Computed values

Crystal; Symmetry; Case; Theory; Result; measured
B5SbAs4; R3m; -; SevenNet-l3i5 (machine-learned potential); E_form 0.1 eV per atom; -
monoclinic KCN; Cc, No. 9; under an applied pressure of 0.5 GPa; DFT-PBEsol; Debye temperature from elastic constants 166.6 K; KCN (NaCl structure, Fm-3m) at ambient pressure: Debye temperature = 123 K (from elastic constants, from measured elastic constants)
Rb2CuCrCl6; P-3m1; spins parallel; DFT-PBEsol; "a 6.916 Å; c lattice constant 5.848 Å; D_calc 3.421 g/cc; average nearest-neighbor distance ⟨d_NN⟩ 2.580 Å"; -
cubic Co3Ga; Pm-3m, No. 221; -1% (001) biaxial strain; DFT-r2SCAN; "average DOS within approximately ±0.2 eV of the Fermi level 1.297 states/eV per atom; Fermi-surface average of v_F 2.134 10⁵ m/s; spin polarization near the Fermi level -74.21 %; largest local spin magnetic moment μ_spin 1.664 Bohr magnetons"; -
Al7P6Sb; Cm; +1.5% uniaxial strain along [010]; DFT-PBEsol; V/N 22 Å^3/atom; -
monoclinic CuBSSe; Cc, No. 9; -0.8% (100) biaxial strain; sX-LDA; "calculated minimum direct band gap 2.359 eV; median energy of optical excitations 6.318 eV"; -
Zn3GeO; Pm-3m; -; MACE-MPA-0 (machine-learned potential); V/N 15 Å^3/atom; -
orthorhombic MnAl6; -; -; PBEsol+DMFT; "maximum long-time d-shell magnetic moment in the paramagnetic phase 0.216 Bohr magnetons; maximum equal-time d-shell moment 1.890 Bohr magnetons; quasiparticle mass enhancement factor m*/m_b 1.206"; -
tetragonal EuNiGa6; P4/mmm, No. 123; -; DFT-r2SCAN; total magnetic moment per atom 0.9 μ_B/atom; -
trigonal MgCeNi2P2; P-3m1, No. 164; -; DFT-r2SCAN; V/N 16 Å^3/atom; -
rhombohedral Be2Zn5S7; R3m, No. 160; -; DFT-PBEsol; bulk elastic modulus 83 GPa; -
CoNi2Ga; P4/mmm; -; DFT-PBEsol; total magnetic moment per atom 0.5 μ_B/atom; -
Ba6Bi3N2; I4/mmm; -; DFT-PBEsol; "elastic stiffness c33 47.23 GPa; elastic stiffness c44 8.47 GPa; ν_H 0.358; longitudinal acoustic velocity (polycrystalline average) 2.650 km/s; S-wave velocity of the polycrystalline material 1.246 km/s; Debye temperature from elastic constants 126.6 K"; -
tetragonal CsRb3Pd2H8; P-4, No. 81; under an applied pressure of 1 GPa; DFT-HSE06; "a 5.867 Å; c lattice constant 8.506 Å; D_calc 3.461 g/cc; average nearest-neighbor distance ⟨d_NN⟩ 2.019 Å; d_min(Cs–first shell) 2.983 Å; distance from Cs to its farthest first-shell neighbor 3.107 Å"; -
orthorhombic Ni3GeS4; Amm2, No. 38; -; PET-OMat-S (machine-learned potential); V/N 17 Å^3/atom; -
ZrNbPd12Sb2; I4/mmm; +0.8% uniaxial strain along [100]; DFT-r2SCAN; calculated bandgap 0.0 eV; -